Calculated properties

| compound | space group | system | theory | result |
|---|---|---|---|---|
| MoTe2 | - | sheet | HSE12 | electron affinity 3.54 eV |
| CoPdGe2Si2(11-20) surface | R3m | 7.9 Å film | vdW-DF-cx | work function 4.77 eV |